{"compound": "strontium hafnate", "space_group": "Imma", "system": "in the unit cell of SrPtO3", "method": "r²SCAN", "mean nearest-neighbour (NN) spacing [Å]": 2.107, "mean distance between the hafnium site and the 6 closest atoms [Å]": 2.030}